Compound, Symmetry, System, Method, Result
SbTaAs2I2, P3m1, at a pressure of 4 GPa, r2SCAN meta-GGA, density of states within about 0.2 eV of the Fermi energy 0.689 states/eV per atom
HfWO4, Cmmm, -1% biaxial strain in the (001) plane, r2SCAN meta-GGA, density of states within about 0.2 eV of the Fermi energy 0.739 states/eV per atom; energy relative to the unstrained structure 2.277 meV atom⁻¹; average in-plane stress (tensile positive) -3.030 GPa